Calculated properties

At the DFT-PBEsol level, the Lomer dislocation in aluminum (Al) (#225) (Burgers vector 1/2⟨110⟩, line along ⟨110⟩, glide plane (001), core structure: compact, dipole array with cores 42 Å apart) (remark: not checked against measurements; the shear moduli aren't converged) shows a core energy (core radius b) of 0.197 eV/Å.